Calculated properties

crystal & space group & functional & result \\
\hline
VPt$_3$Zn$_2$ & P4/mmm & DFT (LDA) & DOS near E$_F$ (about ±0.2 eV) 0.523 states/eV per atom \\
TiRuRhMg & F-43m & DFT-r2SCAN & DOS near E$_F$ (about ±0.2 eV) 0.586 states/eV per atom; ⟨v$_F$⟩ 5.132 10⁵ m/s; direction-averaged ω$_p$ 5.615 eV; ⟨ρλ⟩ (orientational average) 8.780 10⁻¹⁶ Ω m² \\
Hf$_2$Au$_3$Li & P4mm & r2SCAN+D3(BJ) & DOS near E$_F$ (about ±0.2 eV) 0.486 states/eV per atom \\
TaRhNiAu & I-4m2 & HSE12s & DOS near E$_F$ (about ±0.2 eV) 0.323 states/eV per atom; ⟨v$_F$⟩ 6.152 10⁵ m/s \\